La3MgRh8 (space group R3m, No. 160)
functional: r2SCAN meta-GGA
reflectance at a wavelength of 450 nm: 52 %
reflectance at a wavelength of 550 nm: 57 %
reflectance at a wavelength of 633 nm: 63 %
reflectance at a wavelength of 650 nm: 63 %

SrCuZn (space group P-6m2, No. 187)
functional: r2SCAN meta-GGA
reflectance at a wavelength of 450 nm: 66 %
reflectance at a wavelength of 550 nm: 66 %
reflectance at a wavelength of 633 nm: 64 %
reflectance at a wavelength of 650 nm: 64 %

Ca3Cu2Au4 (space group C2/m)
functional: r2SCAN meta-GGA
reflectance at a wavelength of 450 nm: 50 %
reflectance at a wavelength of 550 nm: 59 %
reflectance at a wavelength of 633 nm: 56 %
reflectance at a wavelength of 650 nm: 56 %

Ta3CSe3 (space group R-3)
functional: r2SCAN+rVV10
reflectance at a wavelength of 450 nm: 43 %
reflectance at a wavelength of 550 nm: 43 %
reflectance at a wavelength of 633 nm: 43 %
reflectance at a wavelength of 650 nm: 43 %

La2Rh2Au3 (space group C2/m, No. 12)
functional: r2SCAN meta-GGA
reflectance at a wavelength of 450 nm: 52 %
reflectance at a wavelength of 550 nm: 51 %
reflectance at a wavelength of 633 nm: 50 %
reflectance at a wavelength of 650 nm: 51 %

SrCdSi (space group P6_3/mmc, No. 194)
functional: r2SCAN meta-GGA
reflectance at a wavelength of 450 nm: 45 %
reflectance at a wavelength of 550 nm: 54 %
reflectance at a wavelength of 633 nm: 58 %
reflectance at a wavelength of 650 nm: 57 %

Zr2TaRu5B2 (space group P4/mbm, No. 127)
functional: r2SCAN meta-GGA
reflectance at a wavelength of 450 nm: 56 %
reflectance at a wavelength of 550 nm: 55 %
reflectance at a wavelength of 633 nm: 54 %
reflectance at a wavelength of 650 nm: 54 %

La2PtGa3 (space group Pmm2, No. 25)
functional: r2SCAN meta-GGA
reflectance at a wavelength of 450 nm: 40 %
reflectance at a wavelength of 550 nm: 43 %
reflectance at a wavelength of 633 nm: 44 %
reflectance at a wavelength of 650 nm: 45 %